DFT results

- Ga$_3$Al$_3$N$_4$P$_2$ (P3m1), arsenic dopant on a nitrogen site (site 3 of 4), 1 out of 12: PBEsol electronic density of states near the Fermi level (within about 0.4 eV) 0.050 states/eV per atom
- AlB$_3$P$_2$As$_2$ (P3m1), selenium dopant on a phosphorus site (site 1 of 2), 1 out of 8: HSE06 electronic density of states near the Fermi level (within about 0.4 eV) 0.109 states/eV per atom
- Ta3In (Pm-3n): optB88-vdW electronic density of states near the Fermi level (within about 0.4 eV) 1.242 states/eV per atom
- Heusler NbRu$_2$Al: AM05 electronic density of states near the Fermi level (within about 0.4 eV) 0.127 states/eV per atom
- La$_3$TiPd$_{12}$ (P4/mmm), neutral lanthanum vacancy (site 2 of 2), supercell size: 32 atoms: r2SCAN+D3(BJ)-ATM+SOC electronic density of states near the Fermi level (within about 0.4 eV) 0.454 states/eV per atom
- ScBiS$_2$ (C2/c), (010) surface plane, 9.1 Å thin film: PBEsol electronic density of states near the Fermi level (within about 0.4 eV) 0.255 states/eV per atom
- AgCu15Al4 (P4/mmm): r2SCAN+D4 electronic density of states near the Fermi level (within about 0.4 eV) 0.298 states/eV per atom
- Pt$_8$Sb (I4/mmm), neutral platinum vacancy (next to 11 Pt and 1 Sb), supercell size: 27 atoms: r2SCAN electronic density of states near the Fermi level (within about 0.4 eV) 0.916 states/eV per atom